Computed values

the dissociation of adsorbed Zn(C2H5)F into adsorbed Zn(C2H5) and F on Pt(111) was studied in rev-vdW-DF2, where its Zn–F distance in the transition state, breaking bond equals 3.68 Å, its ν_imag of the transition state (magnitude, slab frozen) equals 36 cm-1, its transition-state net Bader charge of the adsorbate equals -0.06 e and its change in forward activation energy on including zero-point energy equals 0.01 eV.